Q: What does MS-B86bl give for monoclinic Sn$_5$Ge$_7$ (P2, No. 3)?
A: The density of states N(E) averaged over approximately E$_F$ ± 0.4 eV is 0.077 states/eV per atom.

Q: What does PBEsol give for the (100) tetragonal FrRb$_2$TaTe$_4$ surface (I$\bar{4}$2m, No. 121) (8.7 Å thick film)?
A: The surface energy γ is 0.16 J/m^2.

Q: What does HISS give for vanadium on the Hf site in rhombohedral HfNb$_3$WC$_5$ (R3m, No. 160) (sublattice concentration 1/4) (remark: doubtful: the cells may differ in a second way, such as a distortion that only some of them made, so their differences needn't come from the stated change)?
A: The density of states N(E) averaged over approximately E$_F$ ± 0.4 eV is 0.268 states/eV per atom.

Q: What does r²SCAN give for a neutral Ba monovacancy (VBa) in rhombohedral BaIrZnIn (R3m, No. 160) (32 atoms/cell)?
A: The mean outward NN displacement Δr around the defect is 0.014 Å and the max. displacement of host atoms is 0.333 Å.

Q: What does PBEsol give for LaZrSi (P4/nmm)?
A: The atomic volume is 23.9 Å3/atom.

Task: estimate the LDA result for Si on the P site (SiP) (site 2 of 2) in orthorhombic GaAl$_6$P$_4$As$_3$ (Imm2, No. 44) (sublattice concentration 1/8) (remark: doubtful).
Answer: net spin magnetisation per cell 0.180 Bohr magnetons and largest atomic spin magnetic moment 0.060 Bohr magnetons

Task: estimate the HSE06 result for As on the Mg site (AsMg) in layered hexagonal MgMoN$_2$ (sublattice concentration 1/8).
Answer: calculated maximum gap around the Fermi energy 1.097 eV and calculated occupied-unoccupied gap 0.000 eV

Q: What does HSE06 give for Zn on the Cu site (ZnCu) (site 2 of 4) in monoclinic Y$_3$Cu$_8$Ga (Cm, No. 8) (sublattice concentration 1/24)?
A: The density of states N(E) averaged over approximately E$_F$ ± 0.4 eV is 0.409 states/eV per atom.

Q: What does r2SCAN+SOC give for a neutral Te vacancy (next to 1 Ag and 3 Ni) in AgNi5Te8 (I-4m2) (28-atom cell)?
A: The density of states N(E) averaged over approximately E$_F$ ± 0.4 eV is 0.575 states/eV per atom.

Task: estimate the r²SCAN result for Os substituting for Fe in FeCo4Ga3 (P4/mmm) (1 in 4).
Answer: unit-cell edge length a 2.866 Å, c lattice constant 11.44 Å, average distance from the impurity site to the 8 nearest atoms 2.481 Å and ΔV/V (per-atom volumes) 1.466 %

Task: estimate the rev-vdW-DF2 result for Zr2AuZn (P4/mmm).
Answer: density of states N(E) averaged over approximately E$_F$ ± 0.2 eV 1.007 states/eV per atom and average v$_F$ 3.412 10⁵ m/s

Task: estimate the HSE06 result for the (100) tetragonal Ag$_2$Sn surface (I4/mmm, No. 139) (3.6 Å thick film) (remark: doubtful: it includes the strain energy of another functional's geometry).
Answer: surface energy γ 0.66 J/m^2

Task: estimate the r²SCAN result for Ag substituting for Pt (next to 3 Al, 3 Cu and 6 Pt) in Pt3Cu2Al2 (R3m) (8.33% Ag).
Answer: density of states N(E) averaged over approximately E$_F$ ± 0.4 eV 0.393 states/eV per atom

Q: What does mBEEF give for the (110) monoclinic MgY$_2$F$_8$ surface (C2/m, No. 12) (11.0 Å thick film) (remark: doubtful: it includes the strain energy of another functional's geometry)?
A: The surface energy γ is 1.10 J/m^2.

Task: estimate the PBEsol+DMFT result for O on the C site (OC) (site 1 of 2) in Nb$_4$AlC$_3$ MAX phase (O doping level: 16.7%).
Answer: largest long-lived d-shell local moment in the paramagnetic state 0.070 Bohr magnetons and maximum instantaneous local moment of a d shell 1.695 Bohr magnetons

Task: estimate the LDA result for a neutral Ag-on-Y antisite (AgY) in tetragonal Y$_2$AgGa$_9$ (P4/mmm, No. 123) (pure-element reservoirs, 24-atom supercell) (remark: doubtful: it includes the strain energy of another functional's geometry).
Answer: ΔE$_f$ 2.76 eV